crystal & case & method & remark & net Ir gain per ALD cycle at a substrate temperature of 300 °C [atoms/nm²] & net Ir gain per ALD cycle at a substrate temperature of 400 °C [atoms/nm²] \\
\hline
AB-type thermal ALD process for Ir on Ir(111) (A = [Ir(chd)(EtCp)], B = O$_3$) & doses: 10 Pa for 2 s then 100 Pa for 10 s, with 5 s purges, chd: 1,3-cyclohexadiene & a mean-field microkinetic model on r2SCAN+rVV10//rev-vdW-DF2 (worse than guessing on published processes) & this model missed its lab check; the model has no sink for the precursor's carbon, so any that stays limits growth; saturation is unsure, as dense layers rebuild the surface; self-limited growth & 0.42 & 1.6 \\